{"formula": "amorphous InGaZnO4 of low density (4.75 g/cm³)", "case": "mean spectrum of 8 random O atoms, defect-free, quenched sample 8, 1 eV broadening, energy scale calibrated to ZnO's measured peak", "xc": "LAK with a full core hole on r²SCAN geometries", "remark": "not checked against measurements; a learned potential made the glass", "absolute height of the 1st of 2 peaks in the oxygen K-edge absorption spectrum [Mb]": 0.78, "peak absorption cross section at the oxygen K edge (2nd peak out of 2) [Mb]": 0.82}
{"formula": "amorphous ternary oxide containing indium and gallium in a mole ratio of 1 to 1", "case": "O atom (neighbours Ga at 1.87 Å (which has 4 O), Ga at 1.92 Å (5 O), Ga at 2.01 Å (5 O)), quenched structure 7, no defects, broadening of 1 eV, energy axis shifted so the ZnO peak matches experiment", "xc": "r²SCAN with a full core hole", "remark": "not checked against measurements; a learned potential made the glass", "absolute height of the 1st of 3 peaks in the oxygen K-edge absorption spectrum [Mb]": 1.29, "peak absorption cross section at the oxygen K edge (2nd peak out of 3) [Mb]": 0.82, "O K-edge XANES intensity at the top of peak 3 of 3 (as a cross section) [Mb]": 0.53}